Calculated properties

[r²SCAN] S substituting for Ni at the Σ7 (321)[-111] symmetric tilt grain boundary in CsCl-type NiAl, on an Ni site in the boundary plane, one solute per 0.92 nm² (remark: not checked against measurements; the solute relaxes over 1 Å off that site): segregation energy relative to a substitutional site in bulk NiAl (negative = favorable segregation) = -1.62 eV